Computed values

r²SCAN gives Y4BBr5 [C2/m] a bulk modulus B0 of 31 GPa.